Q: What does DFT-PBEsol give for HgCu2SiS2Se2 [Fmm2]?
A: The formation energy is -0.35 eV atom⁻¹.

Q: What does DD-r²SCANH+SOC give for Cs1 S2 Sc1 [No. 15]?
A: The calculated bandgap energy is 4.78 eV.

Q: What does DFT-HSE06 give for Cl6 In1 Li2 Na1 [No. 146] (-2.4% (10$\bar{1}$0) biaxial strain)?
A: The unit-cell edge length c is 17.65 Å, the theoretical density is 2.778 g/cm^3, the mean nearest-neighbor separation is 2.500 Å, the shortest Na–neighbor distance in the first coordination shell is 2.675 Å, the maximum distance from Na to its first-shell neighbors is 2.925 Å and the strain perpendicular to the (10$\bar{1}$0) plane is 2.163 %.

Task: estimate the WC result for Ge1 Ni2 Pd2 Si1 [No. 99].
Answer: D(E) averaged from about 0.2 eV below to about 0.2 eV above E$_F$ 0.165 states/eV per atom

Q: What does DFT-PBEsol give for Co1 Ti2 [No. 140]?
A: The D(E) averaged from about 0.2 eV below to about 0.2 eV above E$_F$ is 1.358 states/eV per atom.

Q: What does DFT (LDA) give for Pb3 Se4 Sn1 [No. 166] (-3% (0001) biaxial strain) (remark: without LO-TO splitting)?
A: The top zone-centre optical mode is 167 cm-1.

Task: estimate the DFT-PBEsol result for Al4 Mg1 Y1 [No. 216] (remark: doubtful: two programs disagree under PBEsol).
Answer: electron-phonon mass enhancement parameter λ 1.016

Q: What does rSCAN give for In1 Pt4 Sr1 [No. 216]?
A: The D(E) averaged from about 0.2 eV below to about 0.2 eV above E$_F$ is 0.328 states/eV per atom.

Task: estimate the rVV10 result for AlBiSe [P21/m] (-1.2% uniaxial strain along [010]).
Answer: calculated bandgap energy 0.16 eV

Q: What does Stillinger-Weber (force field) give for Hg3 Se4 Te2 Zn3 [No. 8] (pressure: 2 GPa) (remark: without LO-TO splitting)?
A: The top zone-centre optical mode is 309 cm-1.

Q: What does HSE06+D3(BJ) give for S3 Se1 Sn1 Ta1 [No. 156]?
A: The lowest zone-center optical phonon frequency (negative if imaginary) is -70.94 cm-1.

Q: What does vdW-DF2 give for Ca2 O1 Sn1 Sr1 [No. 123] (remark: doubtful: the cell and its end members may not have kept one structure)?
A: The excess enthalpy over a mechanical mixture of Pm$\bar{3}$m Ca$_3$SnO and Pm$\bar{3}$m Sr$_3$SnO is 24.69 meV per atom.